{"formula": "tetragonal UCuAsN", "sg": "P4/nmm, No. 129", "xc": "r²SCAN", "unscreened Drude ħω_p [eV]": 1.59, "smallest eigenvalue of the unscreened plasma frequency tensor [eV]": 1.53, "first (lowest) plasmon energy [eV]": 16.81, "absorptance averaged over the solar spectrum in the opaque limit [%]": 51, "VLT (10 nm film) [%]": 27, "width of the hyperbolic region [eV]": 0.00}
{"formula": "La3Pt4In4", "sg": "Immm", "xc": "r²SCAN", "elastic stiffness C11 [GPa]": 122, "elastic stiffness C12 [GPa]": 100, "elastic stiffness C13 [GPa]": 95.0, "elastic stiffness C22 [GPa]": 125, "elastic stiffness C23 [GPa]": 69.4, "elastic stiffness C33 [GPa]": 126}
{"formula": "orthorhombic Y2AuTe", "sg": "Cmcm, No. 63", "xc": "r2SCAN+rVV10", "width of the hyperbolic region [eV]": 0.00, "average interband contribution to Im(ε) in the 800–2500 nm range": 23}
{"formula": "CaAl2GeO6", "sg": "R-3", "xc": "r²SCAN", "number of 2p electrons per oxygen atom in filled states": 5.1, "occupied O 2p band center relative to the valence band maximum [eV]": -2.02}
{"formula": "BaCuSn2", "sg": "Cmcm", "case": "119Sn Mössbauer spectrum", "xc": "r²SCAN", "⟨δ⟩ relative to CaSnO3 or SnO2 [mm/s]": 2.07}
{"formula": "monoclinic Dy2W3O12", "sg": "C2/c, No. 15", "xc": "r²SCAN", "elastic stiffness C44 [GPa]": 38.7, "elastic stiffness C55 [GPa]": 31.5, "elastic stiffness C66 [GPa]": 44.8, "elastic stiffness C15 [GPa]": 3.9, "elastic stiffness C25 [GPa]": 6.8, "elastic stiffness C35 [GPa]": -14.1}
{"formula": "K3Br2Cl", "sg": "P-3m1", "xc": "r2SCAN+rVV10", "mh* (ab plane) [m0]": 2.6, "c-axis hole mass mh,c [m0]": 28}
{"formula": "Ba2AgGaSe5", "sg": "Cmc21", "xc": "r2SCAN+rVV10", "energy above the ground-state hull [meV per atom]": 81, "E_coh per atom [eV per atom]": 3.94, "theoretical density [g/cm³]": 5.63}
{"formula": "orthorhombic Cs2TiCu2Po4", "sg": "C222, No. 21", "xc": "r2SCAN+rVV10", "EFG tensor eigenvalue Vzz for Cs [×10²¹ V/m²]": -4.96, "electric field gradient asymmetry η at the cesium nucleus": 0.08, "absolute value of eQV_zz/h at the cesium nucleus [MHz]": 0.411, "highest NQR transition frequency for Cs [MHz]": 0.088, "EFG tensor eigenvalue Vzz for Ti [×10²¹ V/m²]": -0.051, "electric field gradient asymmetry η at the titanium nucleus": 0.93}
{"formula": "TaVMo6", "sg": "P4/mmm", "xc": "r²SCAN", "E_f [eV per atom]": -0.10}
{"formula": "rhombohedral Cs2KAu3Bi2", "sg": "R-3m, No. 166", "xc": "r2SCAN+rVV10", "mh* (ab plane) [m0]": 0.71, "c-axis hole mass mh,c [m0]": 0.52}
{"formula": "monoclinic AgBrCl", "sg": "Cm, No. 8", "xc": "r2SCAN+rVV10", "N_4d(EF) of Ag in states/(eV·Ag atom)": 0.20, "N_4p(EF) of Br in states/(eV·Br atom)": 0.28, "N_3p(EF) of Cl in states/(eV·Cl atom)": 0.19}
{"formula": "monoclinic Na2ThPuTe4", "sg": "P2/m, No. 10", "xc": "r2SCAN+rVV10", "closest Th–Te contact distance [Å]": 3.13, "closest Pu–Te contact distance [Å]": 3.18, "closest Na–Te contact distance [Å]": 3.19}
{"formula": "Ba3NpO6", "sg": "C2/m", "xc": "r2SCAN+U", "Np spin moment magnitude (with SOC) [μB]": 0.99}
{"formula": "trigonal Ba3YZr2O9", "sg": "P-3m1, No. 164", "xc": "r²SCAN", "E_f [eV per atom]": -3.38}
{"formula": "NaYbCu2F8", "sg": "I422", "xc": "r²SCAN", "energy above the ground-state hull [meV per atom]": 0.0, "E_coh per atom [eV per atom]": 4.31, "theoretical density [g/cm³]": 5.48, "E_form (SOC) [eV per atom]": -2.831}